Computed values

Task: estimate the r²SCAN result for Ag5Si2S7 (Cc).
Answer: formation enthalpy -0.4 eV atom⁻¹

Task: estimate the r²SCAN result for CoNi3 (Pmmm).
Answer: formation enthalpy 0.0 eV atom⁻¹

Task: estimate the r²SCAN result for HfTa14Nb (Cmmm).
Answer: formation enthalpy 0.0 eV atom⁻¹

Task: estimate the r²SCAN result for V2Ag3Sb4 (P6_3/mmc).
Answer: formation enthalpy -0.1 eV atom⁻¹